{"formula": "bare Cu(111)", "case": "reaction HfCl4 → HfCl3* + Cl* at a full inhibitor layer of 2,2,6,6-tetramethyl-3,5-heptanedione (enol) (bound by Hthd → C11H19O2* + ½ H2; 1.3 per nm²), 1.48 nm² cell", "xc": "rev-vdW-DF2//r²SCAN+rVV10", "remark": "not checked against measurements; an unconfirmed saddle; includes a rearrangement of the surface; the inhibitors move aside, over an unknown barrier", "transition-state energy referenced to the reactants at infinite separation [eV]": -2.22, "TS energy on the inhibited surface relative to that on the uninhibited surface, each at its best site [eV]": -1.58}
{"formula": "polar orthorhombic (Pca21) Hf0.5Zr0.5O2 with Ti on 9.38% of the cation sites", "case": "stress-free, one quasi-random Zr15Hf14Ti3O64 cell", "xc": "r²SCAN+rVV10", "effective number of nearest neighbors of O": 3.3, "average bond length of O [Å]": 2.117}
{"formula": "underdense amorphous InGaZnO4 of density 5.53 g/cm³", "case": "Zn atom (bonded to 4 O at 1.86 to 2.18 Å), sample 2, generated by quenching, no defect introduced", "xc": "LAK on r²SCAN geometries", "remark": "such values missed their lab check; a learned potential made the glass", "⁶⁷Zn quadrupole coupling constant (C_Q) [MHz]": -38.0}
{"formula": "amorphous HfO2 with 6.7 OH per nm²", "case": "C atom (bonded to 2 H and 2 C; one of 2 alike) of intact adsorbed BuNH2, coverage 0.84 per nm²", "xc": "PBEsol ΔSCF on r²SCAN+rVV10 geometries", "remark": "not checked against measurements; one small patch, and a learned potential made the glass", "core-level C 1s binding-energy shift (relative to C bonded to 2 H and 2 C in gaseous BuNH2, 1.52 and 1.53 Å from its heavy neighbours) [eV]": -0.83}